Simulation summary

At the r²SCAN level, an O vacancy near the interface of orthorhombic Hf0.5Zr0.5O2(100) on amorphous Al2O3 (5.1 Å into the amorphous Al2O3 from interface 1, at a site bonded to 3 Al) (remark: one site in one model; a metastable level in HSE06; a nearby site is lower; a lower state of another sort isn't counted; a lower structure may be missing; the same calculation in HSE06 missed its lab check) shows a Fermi energy, from the orthorhombic Hf0.5Zr0.5O2 VBM, at which charge states +2 and +1 are equally stable of 3.86 eV.